[r2SCAN] AlRhRuSc in F4̄3m: interband ε2 at 3 eV = 11, interband ε2 at 5 eV = 15
[r2SCAN] As₂FeNa₂Ni in P4̄m2: magnetization M = 0.00 μB per atom
[r2SCAN] Cu₂GaMgS₄ in I4̄2m: electronic density of states at the Fermi level N(EF) = 0.62 per eV per atom
[r2SCAN+U] Mg2Mo3O8 in P63mc: average Mo Bader charge = 2.16 e, average O Bader charge = -1.25 e